Simulation summary

1. Ru(0001)-p(2×2)-O (θ = 1/4, hcp sites), O atom (in Cl3OW; bonded to W) of reacted WOCl4 (split into Cl3OW (on O and Ru) and Cl (on Ru)), adsorption density 0.99 nm⁻²: r2SCAN+rVV10 (remark: other products may be lower) length of the O–W bond 1.69 angstrom, Δz above the uppermost heavy atom of the adsorbate-free surface 1.7 angstrom
2. bare monoclinic HfO2(001), surface O atom (bonded to W of the adsorbate; 2.8 Å above the adsorbate-free surface's top heavy atom) beside reacted WF6 (split into F5OW (with O from the slab, on Hf) and F (on Hf)), coverage 0.95 per nm²: r2SCAN+rVV10 (remark: the surface is metastable, as it has a lower form; other products may be lower) O–W bond length to the adsorbate 1.68 angstrom
3. bare monoclinic WO3(001), surface O atom (bonded to W; level with the surface's top heavy atom; one of 4 alike): r2SCAN+rVV10 length of the O–W bond 1.69 angstrom